First-principles data

Within Stillinger-Weber (force field), a two-dimensional crystal of WMoS4 is found to have a lowest Γ-point phonon frequency excluding acoustic modes (imaginary reported as negative) of 141.7 cm^-1.
hcp Ru in P63/mmc (at 6 GPa) was studied in PET-MAD-S 1.6 (machine-learned potential), where its lowest Γ-point phonon frequency excluding acoustic modes (imaginary reported as negative) equals 194.6 cm^-1.
TaOS in Cmmm was studied in DFT (PBE), where its lowest Γ-point phonon frequency excluding acoustic modes (imaginary reported as negative) equals 87.74 cm^-1.
ReNiAs in F-43m (on the lattice of ReNiSb) was studied in MACE-MPA-0 (machine-learned potential), where its lowest Γ-point phonon frequency excluding acoustic modes (imaginary reported as negative) equals -83.81 cm^-1.
Zn4S3Se in P3m1 was studied in DFT (PBEsol), where its lowest Γ-point phonon frequency excluding acoustic modes (imaginary reported as negative) equals 30.30 cm^-1, its one-third of the trace of the high-frequency dielectric tensor equals 6.366 and its isotropically averaged refractive index n(λ → ∞) equals 2.523.
Within DFT (PBE), KNbH3 in Pm-3m (-2% biaxial strain in the (111) plane) is found to have a lowest Γ-point phonon frequency excluding acoustic modes (imaginary reported as negative) of 171.7 cm^-1.
TaW3 in Cmmm was studied in DFT (PBEsol), where its lowest Γ-point phonon frequency excluding acoustic modes (imaginary reported as negative) equals 96.08 cm^-1.
Within DFT (r2SCAN), Al2NP in P3m1 (at 15 GPa) is found to have a lowest Γ-point phonon frequency excluding acoustic modes (imaginary reported as negative) of 62.50 cm^-1.